DFT results

compound & space group & case & method & lowest optical-branch frequency at the BZ center (negative for an imaginary mode) [1/cm] \\
\hline
Li2 Rb1 Sb1 & R$\bar{3}$m & - & PBEsol+D3(BJ) & 56.39 \\
NbOCl$_2$Br & C2/m & - & HSE06+D3(BJ) & -164.0 \\
Sr2OTe & P4/nmm & - & MACE-MPA-0 (machine-learned potential) & 47.75 \\
yttrium scandium nitride YScN$_2$ & C2/m & - & PBEsol & 61.80 \\
Cs$_2$Al$_2$P$_2$S & C2/m & under biaxial strain of +2% in the (001) plane, other dimensions fixed & PBEsol & 50.04 \\
Hf$_2$TaVS$_4$Se$_4$ & C2/m & - & r2SCAN+D3(BJ) & -136.4 \\
W$_2$S$_3$Te & P3m1 & uniaxial strain ∥ [11-20]: -2% & r2SCAN+D3(BJ) & 24.88 \\
intermetallic SrLa$_2$YRu & P4/mmm & - & PBEsol & 15.66 \\